r2SCAN+rVV10 run on H-covered Si(001)-2×1, gain peak (mostly the Si-H stretch of SiH bonded to three Si) in the infrared difference spectrum (after less before, reacting groups only, field normal to the surface, 20 cm-1 line width) of the step H* + H* → H2(g) (with one atom from each of two neighbouring top atoms that aren't dimerised (SiH-H and SiH-H); each site atom also has an outer H), 2.4 nm² cell (remark: not checked against measurements; this method's intensities are noisy on Si and Ge, and weak ones by twofold or more; the product may have lower forms) finished: gain in integrated IR intensity per cell, taken as that of one line of matching height = 27 km/mol
r2SCAN+rVV10 run on hydroxylated (101) face of α-cristobalite SiO2 with 4.9 OH nm⁻² present as single silanols, gain peak (mostly the O-H stretch of OH bonded to Hf; the lower in wavenumber of 2 such) in the infrared difference spectrum (after less before, reacting groups only, field normal to the surface, 20 cm-1 line width) of the step Hf-O-H* + SiCl4 → Hf-O-SiCl3* + HCl (earlier: HfCl4 binds at O-H and loses Cl as HCl, then H2O replaces the grafted group's Cl with OH, releasing HCl (three times)), computational cell 1.6 nm² in area (remark: not checked against measurements; the product may have lower forms) finished: gain in integrated IR intensity per cell, taken as that of one line of matching height = 4.7 km/mol